Simulation summary

Crystal	Symmetry	Case	Functional	Remark	Result	measured
Au4GeSb3	Pm-3m	-	GAM	-	density of states within about 0.2 eV of the Fermi level 0.506 states/eV per atom	-
monoclinic Ta2GaInO8	Cm	-	mBJ	-	theoretical band gap 5.40 eV	-
Li8ZrSnO8	Amm2	-	MACE-MPA-0 (machine-learned potential)	-	lowest optical phonon at the zone centre (negative if imaginary) 110.5 cm⁻¹	-
orthorhombic MgSiB4	Cmmm	-	MACE-MPA-0 (machine-learned potential)	-	bulk modulus 166 GPa	-
WAlSe4	C2/m	-	DFT (PBEsol)	doubtful: two programs disagree under PBEsol	refractive index at 589 nm 3.115	-
tetragonal SiH8	I-4m2	0.5 GPa	r2SCAN+D3(BJ)	doubtful	mean electron effective mass 0.75 electron masses	-
rhombohedral SnSi6C2Ge5	R3m	6 GPa	DFT (PBEsol)	-	density of states within about 0.4 eV of the Fermi level 0.099 states/eV per atom	-
Sn2TiS2Se4	P-3m1	-	DFT-LDA	doubtful: it includes the strain energy of another functional's geometry	formation energy -0.64 eV per atom	-
monoclinic In3PAsSb	Pm	biaxially strained by +1% in the (001) plane	DFT (r2SCAN)	-	volume 30.1 Å³ per atom	-
orthorhombic PtCo	Pnma	-	MACE-MPA-0 (machine-learned potential)	-	bulk modulus 231 GPa	-
cotunnite-type calcium difluoride	-	-	hybrid DFT (HSE06)	-	theoretical band gap 9.86 eV	CaF2 (Fm-3m): band gap = 12.1 eV (bulk)
rhombohedral Sc2Bi2BaSe7	R32	-	DFT (PBEsol)	-	volume 40.6 Å³ per atom	-
Ge2Sn3ZnO6	P4mm	at 1 GPa	rVV10	-	volume 16.4 Å³ per atom	-
PSeCl	P21/m	on the lattice of AsSeCl	rev-vdW-DF2	-	median energy of the optical transitions 3.557 eV	-
orthorhombic W2B3	Imm2	biaxially strained by +1% in the (100) plane	vdW-DF-C09	-	theoretical band gap 0.00 eV	-
tetragonal CdAg8	I4/mmm	-	r2SCAN+rVV10	-	density of states within about 0.2 eV of the Fermi level 0.280 states/eV per atom	-
monoclinic CrAsSe4	C2/m	120° spin spiral	rev-vdW-DF2	-	net magnetic moment 0.00 μB per atom	-
hexagonal Pd3CaSi2	P6/mmm	-	DFT-LDA	-	density of states within about 0.2 eV of the Fermi level 0.521 states/eV per atom	-
cubic beryllium telluride	F-43m	ε_[110] = -1.2%, uniaxial	M08-SO	-	theoretical smallest direct gap 6.360 eV	unstrained BeTe (F-43m): smallest direct gap = 4.2 eV
orthorhombic cobalt arsenide sulfide	Pmn21	starting from the P21 structure	DFT (PBEsol)	-	density of states within about 0.2 eV of the Fermi level 0.087 states/eV per atom; energy relative to the Pca21 structure 9.83 meV/atom	-
tetragonal RuMo5Ge2	P-4m2	-	hybrid DFT (HSE06)	-	volume 14.6 Å³ per atom	-
tetragonal AgH4WNO4	I-4	-	HSE06+D3	-	theoretical band gap 4.40 eV	-
trigonal Zr2HfSe6	P-31c	biaxially strained by +1% in the (0001) plane	r2SCAN+D3(BJ)	-	lattice constant a 6.598 Å; lattice constant c 12.30 Å; density 5.978 g/cm³; mean distance to the nearest neighbour 2.677 Å; shortest distance from Zr to its first shell of neighbours 2.697 Å; longest distance from Zr to its first shell of neighbours 2.697 Å	-
chalcopyrite-type CuPN2	-	ε_[001] = -0.8%, uniaxial	WC	-	theoretical smallest direct gap 2.119 eV	-
monoclinic HfLi2K2Se4	C2/m	-	HISS	doubtful	mean electron effective mass 0.47 electron masses	-
monoclinic Ga3AlAg4Te8	C2	-	WC	-	theoretical band gap 0.39 eV	-
orthorhombic MnCu3Se2S2	Cmm2	-	PET-OMat-S (machine-learned potential)	-	bulk modulus 31 GPa	-
tetragonal AGS	-	biaxially strained by -1.6% in the (110) plane	hybrid DFT (HSE06)	-	lattice constant a 5.762 Å; lattice constant c 10.29 Å; density 4.704 g/cm³; mean distance to the nearest neighbour 2.342 Å; shortest distance from S to its first shell of neighbours 2.275 Å; longest distance from S to its first shell of neighbours 2.564 Å	unstrained AgGaS2 (chalcopyrite, I-42d): a = 5.758, c = 10.306 Å, density = 4.72 g/cm³ (X-ray)
VFeIr2	Pmmm	-	rSCAN	doubtful	density of states within about 0.2 eV of the Fermi level 0.744 states/eV per atom; mean Fermi velocity 3.823 10⁵ m/s; spin polarisation near the Fermi level -52.04 %; largest spin moment on one atom 3.142 μB	-
Co4Ni3Cu	P2/m	on the lattice of Co4Ni3Ag	DFT (PBEsol)	-	mean distance to the nearest neighbour 2.479 Å; mean distance from the Cu site to its 12 nearest neighbours 2.527 Å	-
tetragonal Al2Cu2Pd2TiZr	P-4m2	ε_[001] = +0.75%, uniaxial	DFT (r2SCAN)	-	mean transverse strain -0.308 %	-
cubic Cr5MgS8	F-43m	-	MACE-MPA-0 (machine-learned potential)	-	bulk modulus 78 GPa	-